First-principles data

Ti3TaW4 (Cmm2), (100) surface, 7.9 Å film
functional: r²SCAN+D3(BJ)
remark: doubtful: it includes the strain energy of another functional's geometry
surface energy σ: 3.4 J/m2

ScNbO4 (C2/c), (110) surface, 9.0 Å film
functional: HSE06 hybrid DFT
surface energy σ: 0.9 J/m2

Mg2LaSnGe (I4mm), (100) surface, 11.0 Å film
functional: PET-MAD-S 1.6 (machine-learned potential)
surface energy σ: 1.1 J/m2

Au1 Rb3 Sn4(001) surface (Pmmn, #59), film 13.1 angstroms in thickness
functional: HSE06 hybrid DFT
surface energy σ: 0.4 J/m2

BaSn2O3 (C2/c), (110) surface, 15.0 Å film
functional: HISS+SOC
remark: doubtful: it includes the strain energy of another functional's geometry
surface energy σ: 0.4 J/m2

Cs2Pt3Te4 (Fmmm), (110) surface, 12.1 Å film
functional: r2SCAN meta-GGA
surface energy σ: 0.7 J/m2

Eu1 Li1 O2(100) surface (Pnma, #62), film 16.9 angstroms in thickness
functional: HSE06 hybrid DFT
remark: doubtful: it includes the strain energy of another functional's geometry
surface energy σ: 1.2 J/m2

Cu4 In1 Pd7(001) surface (P1̄, #2), film 19.8 angstroms in thickness
functional: SevenNet-0 (machine-learned potential)
surface energy σ: 1.4 J/m2